First-principles data

[MACE-MPA-0 (machine-learned potential)] C2 Mn5 Sc1 Sn2 [I4/mmm]: lowest ω_opt(Γ) (< 0 if imaginary) = 53.54 cm^-1
[rev-vdW-DF2] Br1 I1 Pb1 [P3m1], +0.8% biaxial strain in the (0001) plane: lowest ω_opt(Γ) (< 0 if imaginary) = 60.39 cm^-1
[r2SCAN] La2 O7 Si2 [P2_1/m]: lowest ω_opt(Γ) (< 0 if imaginary) = 57.09 cm^-1, ε∞ (isotropic average) = 3.144, static refractive index n(0) averaged over directions = 1.773; vs measured: La2 O7 Si2 (phase not stated): refractive index = 1.762 (at 589 nm, greatest principal value)
[LDA] C3 Ge5 [P-43m]: lowest ω_opt(Γ) (< 0 if imaginary) = 138.3 cm^-1
[SevenNet-l3i5 (machine-learned potential)] Al3 As1 N1 P1 [P3m1]: lowest ω_opt(Γ) (< 0 if imaginary) = 42.88 cm^-1
[MACE-MPA-0 (machine-learned potential)] ZrSnTe4, sheet: lowest ω_opt(Γ) (< 0 if imaginary) = 28.68 cm^-1
[r2SCAN] tausonite (SrTiO3), +2% uniaxial strain along [001]: lowest ω_opt(Γ) (< 0 if imaginary) = -173.1 cm^-1
[PBEsol] CsNC [Amm2]: lowest ω_opt(Γ) (< 0 if imaginary) = 57.35 cm^-1
[PET-MAD-S 1.6 (machine-learned potential)] Ga2 P1 Sb1 [R3m], on the lattice of In2PSb: lowest ω_opt(Γ) (< 0 if imaginary) = 68.11 cm^-1
[rVV10] Re1 S3 Te1 W1 [P2_1/m]: lowest ω_opt(Γ) (< 0 if imaginary) = 18.92 cm^-1
[MACE-MPA-0 (machine-learned potential)] Cu5CdO6 [Cm]: lowest ω_opt(Γ) (< 0 if imaginary) = 34.64 cm^-1
[PET-OMat-S (machine-learned potential)] W3Ag [P2/m]: lowest ω_opt(Γ) (< 0 if imaginary) = 42.42 cm^-1
[PBEsol] CsCl-type NiAl, +1% biaxial strain in the (001) plane: lowest ω_opt(Γ) (< 0 if imaginary) = 298.9 cm^-1
[PET-MAD-S 1.6+D3(BJ) (machine-learned potential)] Al2 Ga1 In2 P5 [R3m]: lowest ω_opt(Γ) (< 0 if imaginary) = 43.52 cm^-1
[LDA] GaAlN2 [P3m1]: lowest ω_opt(Γ) (< 0 if imaginary) = 185.1 cm^-1
[r2SCAN+D3(BJ)] Al2 La1 O6 Y1 [R32], +1.2% uniaxial strain along [11-20] (remark: doubtful: the cells may differ in a second way, such as a distortion that only some of them made, so their differences needn't come from the stated change): lowest ω_opt(Γ) (< 0 if imaginary) = -83.93 cm^-1, ε∞ (isotropic average) = 4.158